Calculated properties

1. lithium calcium aluminium fluoride (LiCaAlF6) (#149): r2SCAN electronic dielectric permittivity εel (r2SCAN meta-GGA) 1.98
2. Cs2RbCl3 (#65): r2SCAN electronic dielectric permittivity εel (r2SCAN meta-GGA) 2.71
3. dirhodium trioxide(II): r2SCAN electronic dielectric permittivity εel (r2SCAN meta-GGA) 14.81
4. KPbO(BO3) (#11): r2SCAN electronic dielectric permittivity εel (r2SCAN meta-GGA) 3.48
5. SrHfF6 (R-3m): r2SCAN electronic dielectric permittivity εel (r2SCAN meta-GGA) 2.32
6. LiTcO4 (P2/c): r2SCAN electronic dielectric permittivity εel (r2SCAN meta-GGA) 4.53
7. Cs2PdI6 (#139): r2SCAN electronic dielectric permittivity εel (r2SCAN meta-GGA) 8.78
8. YBiO2I2 (#99): r2SCAN electronic dielectric permittivity εel (r2SCAN meta-GGA) 5.69
9. Rb2LiYP2 (#115): r2SCAN electronic dielectric permittivity εel (r2SCAN meta-GGA) 5.38
10. K4HgAs2 (#166): r2SCAN electronic dielectric permittivity εel (r2SCAN meta-GGA) 4.73
11. Na2PbP4O12 (#140): r2SCAN electronic dielectric permittivity εel (r2SCAN meta-GGA) 2.70
12. baddeleyite-type niobium(V) oxynitride (#14): r2SCAN electronic dielectric permittivity εel (r2SCAN meta-GGA) 9.36
13. Tl4TeO5 (#76): r2SCAN electronic dielectric permittivity εel (r2SCAN meta-GGA) 6.27
14. SrAg2SiS4 (#121): r2SCAN electronic dielectric permittivity εel (r2SCAN meta-GGA) 5.73
15. Ge2SeS (P21/m): r2SCAN electronic dielectric permittivity εel (r2SCAN meta-GGA) 11.82
16. BiCdS2Cl (#62): r2SCAN electronic dielectric permittivity εel (r2SCAN meta-GGA) 7.33